We ran r2SCAN+rVV10 on a Ga dangling bond (backed by three N) near the interface of SiO2 on the polar faces of Al0.25Ga0.75N (0.6 Å into the Al0.25Ga0.75N from interface 1, the metal face, (0001), of Al0.25Ga0.75N against SiO2, total charge 0, reaction: Ga• + H2O → Ga-OH + H) (remark: one path at one site in one model; the released atom ends up bonded, not free; may include a change elsewhere in the stack; the products have a lower arrangement; not checked against measurements) and found that its reverse barrier is 0.04 eV.